With r²SCAN+rVV10, we obtain for HfCl4 adsorbed on a full inhibitor layer of hexanethiol (bound by HexSH → C6H13S* + ½ H2; 5.7 per nm²) on clean (0001) surface of ruthenium (simulation cell cross-section 1.57 nm²) a nearest-neighbor distance from the molecule's Hf to inhibitor H of 2.81 Å, a precursor Hf height above the top non-hydrogen atom of the undisturbed layer of 3.6 Å and a net Bader charge on the adsorbed molecule of -0.04 e.
Calculations on tetrakis(dimethylamido)hafnium adsorbed on a full inhibitor layer of acetylacetone (enol) (bound by Hacac → C5H7O2* + ½ H2; 2.7 per nm²) on clean (110) surface of tungsten (simulation cell cross-section 1.48 nm²) with r²SCAN+rVV10 yield a nearest-neighbor distance from the molecule's Hf to inhibitor H of 3.19 Å, a precursor Hf height above the top non-hydrogen atom of the undisturbed layer of 3.6 Å and a net Bader charge on the adsorbed molecule of 0.02 e.
Calculations on (cyclopentadienyl)tris(dimethylamido)hafnium adsorbed on a full inhibitor layer of methanethiol (bound by MeSH → CH3S* + ½ H2; 6.1 per nm²), less one molecule per cell, on clean (111) surface of copper (simulation cell cross-section 1.48 nm²) with r²SCAN+rVV10 yield a nearest-neighbor distance from the molecule's Hf to inhibitor H of 2.96 Å, a precursor Hf height above the top non-hydrogen atom of the undisturbed layer of 3.3 Å and a net Bader charge on the adsorbed molecule of 0.01 e.
Calculations on tetrakis(dimethylamido)hafnium adsorbed on a full inhibitor layer of acetylacetone (enol) (bound by Hacac + OH* → C5H7O2* + H2O; 3.3 per nm²), less one molecule per cell, on amorphous HfO2 with 6.7 OH per nm² (1.19 nm² cell) with r²SCAN+rVV10 (remark: one patch of a glass that a learned potential made) yield a nearest-neighbor distance from the molecule's Hf to inhibitor H of 3.23 Å, a precursor Hf height above the top non-hydrogen atom of the undisturbed layer of 1.8 Å and a net Bader charge on the adsorbed molecule of 0.01 e.
Calculations on HfCl4 adsorbed on a full inhibitor layer of butanethiol (bound by BuSH → C4H9S* + ½ H2; 5.6 per nm²), less one molecule per cell, on bare TiN(100) (1.78 nm² cell) with r²SCAN+rVV10 (remark: the reference layer relaxed to a lower form) yield a nearest-neighbor distance from the molecule's Hf to inhibitor H of 2.95 Å, a precursor Hf height above the top non-hydrogen atom of the undisturbed layer of 2.7 Å and a net Bader charge on the adsorbed molecule of 0.00 e.
Calculations on (cyclopentadienyl)trimethoxohafnium adsorbed on a full inhibitor layer of acetylacetone (enol) (bound by Hacac + NH2* → C5H7O2* + NH3; 3.4 per nm²) on a-Si3N4 with an areal density of 4.3 per nm² for NH2 and 4.3 per nm² for NH (simulation cell cross-section 1.16 nm²) with r²SCAN+rVV10 (remark: one patch of a glass that a learned potential made; the slab has a lower form) yield a nearest-neighbor distance from the molecule's Hf to inhibitor H of 3.23 Å, a precursor Hf height above the top non-hydrogen atom of the undisturbed layer of 1.6 Å and a net Bader charge on the adsorbed molecule of 0.00 e.
With r²SCAN+rVV10, we obtain for tetrakis(dimethylamido)hafnium adsorbed on a full inhibitor layer of butylphosphonic acid (bound by BuPO3H2 + H* → PC4H10O3* + H2; 5.1 per nm²), less one molecule per cell, on Si(100)-(2×1), with one H on each dimer atom (1.18 nm² cell) a nearest-neighbor distance from the molecule's Hf to inhibitor H of 3.15 Å and a precursor Hf height above the top non-hydrogen atom of the undisturbed layer of 2.0 Å.
Calculations on tetrakis(dimethylamido)hafnium adsorbed on a full inhibitor layer of butanethiol (bound by BuSH → C4H9S* + ½ H2; 5.9 per nm²) on bare Mo(110) (1.54 nm² cell) with r²SCAN+rVV10 yield a nearest-neighbor distance from the molecule's Hf to inhibitor H of 3.46 Å, a precursor Hf height above the top non-hydrogen atom of the undisturbed layer of 4.1 Å and a net Bader charge on the adsorbed molecule of 0.02 e.